Task: estimate the LDA result for NbPtS4 (P2/m, monoclinic) (1 GPa).
Answer: calculated bandgap energy 0.00 eV